First-principles data

formula & symmetry & method & cell length a [Å] & lattice parameter c [Å] & ρ [g/cm³] & average nearest-neighbor distance [Å] & shortest S–neighbor distance in the first coordination shell [Å] & maximum distance from S to its first-shell neighbors [Å] \\
\hline
hexagonal W$_{3}$TaS$_{6}$Te$_{2}$ & P-6m2 & PBE+D3(BJ) & 3.262 & 25.01 & 8.504 & 2.505 & 2.431 & 2.458 \\